Computed values

crystal & case & theory & remark & result \\
\hline
SrTiO₃ (perovskite, 8 f.u.) with Y-for-Ti substitution (×2) and O vacancy (×1) & lowest in energy of the arrangements tried, cell shape and volume relaxed, space group P1 & r2SCAN+rVV10 & not checked against measurements & effective number of neighbours coordinating titanium 4.9; greatest distance of any Ti atom from its ideal site 0.23 Å; average Y bond length 2.204 Å; shortest Y–X bond (X = any bonded atom) 2.141 Å; effective number of neighbours coordinating yttrium 5.9; greatest distance of any Y atom from its ideal site 0.15 Å \\
Hf₀.₅Zr₀.₅O₂:Ti (6.25 cat%) in the monoclinic P21/c phase & on a (111) polar-phase template at -1% epitaxial strain, in its own energetically favored orientation, one Hf₁₅Zr₁₅Ti₂O₆₄ quasirandom configuration & r2SCAN+rVV10 & the monoclinic phase is strongly distorted & effective number of nearest neighbors of Ti 5.3; average bond length of Ti 1.958 Å; effective number of nearest neighbors of Hf 6.4; average bond length of Hf 2.114 Å; effective number of nearest neighbors of Zr 6.2; average bond length of Zr 2.121 Å \\
rutile TiO2 with 2 Al for Ti and 1 O vacancy in 8 formula units & lowest arrangement found, (101) film strained 50% of the way to the lattice of RuO2, space group P1 & r2SCAN+rVV10 & not checked against measurements & effective number of neighbours coordinating titanium 5.4; greatest distance of any Ti atom from its ideal site 0.43 Å; greatest distance of any O atom from its ideal site 0.28 Å \\
non-polar orthorhombic (Pbcn) HfO2 with Ti on 6.25% of the cation sites & clamped to the polar phase's (111) plane at +1% biaxial strain, in its own lowest orientation, one quasi-random Hf30Ti2O64 cell & r2SCAN+rVV10 & - & effective number of nearest neighbors of Ti 5.4; average bond length of Ti 1.951 Å; effective number of nearest neighbors of Hf 5.9; average bond length of Hf 2.087 Å; effective number of nearest neighbors of O 2.9; average bond length of O 2.078 Å \\
polar orthorhombic (Pca21) ZrO2 with Ti on 6.25% of the cation sites & (111) film at 0% biaxial strain, one quasi-random Zr30Ti2O64 cell & r2SCAN+rVV10 & - & effective number of nearest neighbors of Ti 5.7; average bond length of Ti 2.005 Å; effective number of nearest neighbors of Zr 6.7; average bond length of Zr 2.143 Å; effective number of nearest neighbors of O 3.4; average bond length of O 2.131 Å \\
SrTiO₃ with the perovskite structure & (001) film at +0.5% biaxial strain, space group Ima2 & r2SCAN+rVV10 & not checked against measurements; its symmetry isn't settled & effective number of neighbours coordinating titanium 5.9; greatest distance of any Ti atom from its ideal site 0.09 Å; greatest distance of any O atom from its ideal site 0.14 Å \\